formula & space group & system & functional & remark & ¹⁷O hyperfine coupling (A$_{xx}$ + A$_{yy}$ + A$_{zz}$)/3 [MHz] & ¹⁷O dipolar hyperfine coupling T (A∥ = a$_{iso}$ + 2T) [MHz] & ¹⁷O quadrupole coupling constant [MHz] & site spin magnetisation (Voronoi-cell integration) [electrons] \\
\hline
α-quartz silicon(IV) oxide & P3$_2$21 & P at the O position, charge +1, spin 1, about C1 symmetry, nucleus: O with 2 Si at 1.60 to 1.63 Å, 3.02 Å from the atom with the most spin & DD-PBE0 on HSE06 geometries & the ground state is unsure & -11.3 & -2.59 & -5.01 & 0.035 \\
monoclinic HfO2 & P21/c & Al on Hf's site, charge 0, spin 1/2, about C1 symmetry, nucleus: O with 1 Al at 1.93 Å and 2 Hf at 2.02 to 2.04 Å, 2.66 Å from the atom with the most spin & DD-PBE0 on HSE06 geometries & a lower, rearranged state exists & -2.28 & -4.32 & -0.62 & 0.022 \\